First-principles data

crystal	theory	remark	ideal work of separation [J/m^2]
Pb(111) (Fm3̄m) on a SrS(100) (Fm3̄m) substrate	r²SCAN+rVV10	this method failed a lab check: work of separation	0.487